According to r2SCAN+rVV10, TaN2H2 (R3m) has an interlayer sliding barrier of 4.80 meV Å⁻² and an interlayer slip barrier (harder-to-shear interface if there are two) of 4.80 meV Å⁻².
At the r2SCAN level, LuNiSi2 (111) (Cmcm) (spin polarisation off) shows a surface energy γ of 1.63 J/m^2.
At the r2SCAN level, ZrFeP (P-62m) (spin polarisation off) shows a ρ of 7.11 g/cm³, a cohesive energy (E_coh) of 5.47 eV/atom and an electronic DOS g(E_F) of 0.785 per eV per atom.
At the HSE06 without dispersion (on r2SCAN+D4's structures) level, chalcostibite CuSbS2 (Pnma) (scheme: MBD-FI, parts: layers) shows an exfoliation energy E_exf at the HSE06 level with no vdW term of 24.6 meV Å⁻².